BaIrAuSb2 (P4/nmm) was studied in r²SCAN+rVV10, where its plasma energy equals 4.52 eV, its Fermi-surface rms average of vF equals 7.11 ×10⁵ m/s, its ρλ equals 17.9 ×10⁻¹⁶ Ω m², its min. plasma freq. equals 3.39 eV, its ωp,max equals 4.99 eV and its resistivity scaling figure of merit ρλ for the best axis equals 14.9 ×10⁻¹⁶ Ω m².

ordered Hf0.75Zr0.25Al2 (P3m1) was studied in r2SCAN, where its Al–Al nearest-neighbor distance equals 2.56 Å, its shortest Hf–Al bond length equals 3.07 Å and its shortest Zr–Al bond length equals 3.08 Å.

Li2CuW2O8 (P-1) was studied in r2SCAN, where its K/G equals 1.70, its speed of longitudinal sound waves equals 4.86 km s⁻¹, its transverse sound velocity equals 2.79 km s⁻¹, its average sound velocity equals 3.10 km s⁻¹, its Debye characteristic temperature equals 419 K and its minimum phonon thermal conductivity equals 1.2 W/(m·K).

MgMnSe2 (R-3m) was studied in r2SCAN, where its conduction-band effective mass parallel to the ab plane equals 0.35 m_e and its effective electron mass in the c direction equals 0.38 m_e.